Computed values

Within DFT (r2SCAN), the (123̄1) Ru₆Ta₇B₈ surface (P6/m, no. 175) is found to have a surface energy per unit area of 2.9 J/m2.

the (011) Ir₅Mo₃ surface (Amm2, no. 38) was studied in DFT (r2SCAN), where its surface energy per unit area equals 3.1 J/m2.

the (101̄) Al₇CoSi₈O₂₈ surface (P1, no. 1) was studied in DFT (r2SCAN) (remark: may be polar), where its surface energy per unit area equals 1.1 J/m2.

Within DFT (r2SCAN), the (151) Nb₃Ta₂B₆ surface (Cmmm, no. 65) is found to have a surface energy per unit area of 3.2 J/m2.

Within DFT (r2SCAN), the (021) Zr₂HfN surface (Cmc2₁, no. 36) is found to have a surface energy per unit area of 2.2 J/m2.

the (103) Al₂GaFe₃ surface (Pmmm, no. 47) was studied in DFT (r2SCAN), where its surface energy per unit area equals 1.9 J/m2.

Within DFT (r2SCAN), the (110) MnMoZr surface (Imma, no. 74) is found to have a surface energy per unit area of 2.4 J/m2.

Within DFT (r2SCAN), the (11-24) surface of NiAs-type AlP (P63/mmc) is found to have a surface energy per unit area of 0.7 J/m2.

The (20-21) surface of WC-type ZrSe (P-6m2) was studied in r2SCAN+rVV10, where its surface energy per unit area equals 1.8 J/m2.

The (10-17) surface of RbLuSe2 (R-3m) was studied in DFT (r2SCAN), where its surface energy per unit area equals 0.4 J/m2.

Within r2SCAN+rVV10, the (101̄1) Cu₂Pd₃Ba surface (P6/mmm, no. 191) is found to have a surface energy per unit area of 1.6 J/m2.

Within DFT (r2SCAN), the (100) gamma titanium aluminide surface is found to have a surface energy per unit area of 2.1 J/m2.

Within r2SCAN+rVV10, the (113) ordered In₀.₅Al₀.₅Sb surface (P4̄m2, no. 115) is found to have a surface energy per unit area of 0.7 J/m2.

Within DFT (r2SCAN), the (110) ZnTl₃Cl₅ surface (I4/mcm, no. 140) is found to have a surface energy per unit area of 0.2 J/m2.

the (100) Sc₂LaSi₄ surface (Immm, no. 71) was studied in DFT (r2SCAN), where its surface energy per unit area equals 1.1 J/m2.

Within DFT (r2SCAN), the (101̄0) Fe₃Mn₂Ge surface (P6₃/mmc, no. 194) is found to have a surface energy per unit area of 1.7 J/m2.